First-principles data

RPBE//rev-vdW-DF2 run on reaction Ru(cyclo[CH2CHCHCHCHCH])(PhEt)* → Ru(PhEt)* + cyclo[CH2CHCHCHCHCH]* on Ru(10-15), PhEt: ethylbenzene (remark: this method puts whole depositions too far uphill) finished: reaction energy at infinite separation of the adsorbed species = -1.21 eV
optB88-vdW//rev-vdW-DF2 run on CHOH(ads) → HCO(ads) + H(ads) on the Mo(110) surface (remark: not checked against measurements) finished: reaction energy at infinite separation of the adsorbed species = -1.51 eV